DFT results

According to DFT-r2SCAN, mode I cleavage on (100) in ZrO2 (P4_2/nmc, No. 137) (tetragonal phase) (remark: this method missed its lab check; may depend on the slab's thickness; leaves out plastic flow and lattice trapping) has a Griffith mode-I fracture toughness (lowest over the crack front's directions) of 0.73 MPa m^0.5 and a Griffith mode-I fracture toughness (highest over the crack front's directions) of 0.96 MPa m^0.5.

According to DFT-r2SCAN, mode I cleavage on (100) in ZnCu (Pm-3m, No. 221) (remark: this method missed its lab check; leaves out plastic flow and lattice trapping) has a Griffith mode-I fracture toughness (lowest over the crack front's directions) of 0.53 MPa m^0.5 and a Griffith mode-I fracture toughness (highest over the crack front's directions) of 0.68 MPa m^0.5.

At the DFT-r2SCAN level, mode I cleavage on (101) in TiO2 (I4_1/amd, No. 141) (anatase structure) (remark: this method missed its lab check; may depend on the slab's thickness; leaves out plastic flow and lattice trapping) shows a Griffith mode-I fracture toughness (lowest over the crack front's directions) of 0.52 MPa m^0.5 and a Griffith mode-I fracture toughness (highest over the crack front's directions) of 0.56 MPa m^0.5.

At the DFT-r2SCAN level, mode I cleavage on (001) in SiO2 (P4_12_12, No. 92) (α-cristobalite structure) (remark: this method missed its lab check; may depend on the slab's thickness; the slab may have begun to change phase, so it may depend on the thickness; leaves out plastic flow and lattice trapping) shows a Griffith mode-I fracture toughness (lowest over the crack front's directions) of 0.315 MPa m^0.5 and a Griffith mode-I fracture toughness (highest over the crack front's directions) of 0.316 MPa m^0.5.